crystal; symmetry; theory; result
Al2Si2O7; C2/c; r²SCAN+U; bulk modulus K 146 GPa
AcNaS2; I4_1/amd, tetragonal; HSE06; calculated energy band gap 3.62 eV
Fe2Sr3O5 (001); Immm, orthorhombic; r²SCAN; specific surface energy 0.71 J m⁻²
In2Sc4O; I4/mmm, tetragonal; r²SCAN; "spectral width of the hyperbolic region 0.00 eV; C* (CIE L*C*h) 5; L* colour parameter 73; CIELAB a* 4; CIELAB yellow-blue coordinate b* 2; solar absorption efficiency of a flat surface 47 %"